compound  symmetry  case  theory  result  observed
Ag3Ge  P-6m2  (11-20) slab, 7.2 Å film  LDA  ⟨dNN⟩ 2.717 Å; geometric slab thickness excluding atomic radii 5.632 Å; minimum interatomic distance 2.703 Å  -
SrCu2Sb2  Cmme  -  PBE  lattice parameter a 6.497 Å; b-axis length 6.513 Å; cell parameter along the c axis 10.87 Å  -
HfTiO4  Pc  (010) surface, 14.2 Å film  HSE06  computed VBM–CBM gap 4.33 eV  HfTiO4 (orthorhombic, Pbcn): optical gap = 3.42 eV (film, as deposited, indirect allowed transition, XPS Hf:Ti 0.48:0.52, optical absorption)
TaNb2C3  Immm  (010) slab, 8.9 Å film  MACE-MPA-0 (machine-learned potential)  E_surf 1.68 J/m2  -
NiSeS  P21/c  -  PBEsol  volume per atom 15.5 A^3/atom  -
MoSSe  -  sheet  PBEsol  ionisation energy 5.60 eV  -
W  -  (001) film, about 8 Å thick, with Ag for the outermost W  PBEsol  work function Φ 4.39 eV  -
BiSbTe3  R3m  ultrathin sheet, 3 layers  PET-OMAD-S+D3(BJ) (machine-learned potential)  energy of cleavage 0.77 J/m2  -
ordered Sn0.5Si0.5O2  C2221  (110) slab, 5.1 Å film  PBEsol  ionisation energy 8.26 eV  -
Cd3HgSe3S  Pm  -  PBE  average distance d_avg from Se to the 4 nearest atoms 2.683 Å; average distance d_avg from S to the 4 nearest atoms 2.587 Å  -
WMoS2Se2  R3m  Cl substituting for S (next to 3 W), 1 in 8  r2SCAN+D3(BJ)  lattice parameter a 3.236 Å; cell parameter along the c axis 38.03 Å; ⟨d⟩ from the doped site to its 3 NNs 2.518 Å; volume change per atom -0.039 %  -
Ti6Ir7Al16  Fm-3m  Sn substituting for Al (9-fold site), 1 in 16  PBE  energy of substitution 1.35 eV  -
Al2S3  R-3c  (10-10) slab, 5.2 Å film  PBEsol  ⟨dNN⟩ 2.196 Å; geometric slab thickness excluding atomic radii 5.541 Å; minimum interatomic distance 2.123 Å  -
tetragonal WO3  P4/nmm  Nb dopant on a W site, 12.5% Nb  PBE  computed largest energy gap near the Fermi level 0.933 eV; computed E_gap (HOMO-LUMO) 0.000 eV  WO3 (P21/c): band gap = 2.7 eV (n-type)
HfPt2S6  P-31m  ultrathin sheet, 2 layers  r2SCAN+D3(BJ)  electron effective mass 0.98 m_e  -
MnFe3Ni12  P4/mmm  -  PBEsol  lattice parameter a 3.496 Å; cell parameter along the c axis 13.97 Å  -